{"formula": "V3SiC", "sg": "Cmcm, #63", "xc": "r2SCAN", "cell length a [Å]": 3.046, "lattice constant b [Å]": 9.692, "c-axis lattice parameter [Å]": 7.759, "density ρ [g cm⁻³]": 5.594, "mean NN distance [Å]": 2.105, "min. internuclear distance [Å]": 1.993}
{"formula": "ScBiSb2Se6", "sg": "Cm, #8", "case": "sheet, N = 2 layers", "xc": "LDA", "electron effective mass [m_e]": 0.20}
{"formula": "LaAgGa2Al", "sg": "I-4m2, #119", "xc": "r2SCAN", "cell length a [Å]": 4.298, "c-axis lattice parameter [Å]": 11.05, "density ρ [g cm⁻³]": 6.720, "mean NN distance [Å]": 2.707, "Al–neighbour distance averaged over the 4 closest atoms [Å]": 2.630}
{"formula": "La3Pd2Si2N3", "sg": "I4/mmm", "case": "(100) surface, 3.9 Å film", "xc": "r2SCAN+SOC", "D(E) averaged from about 0.2 eV below to about 0.2 eV above E_F [states/eV per atom]": 0.388}